LDA gives Hf2S5SeTa in Cm, no. 8 (+3% biaxial strain in the (001) plane, other dimensions held) a theoretical band gap Eg of 0.00 eV.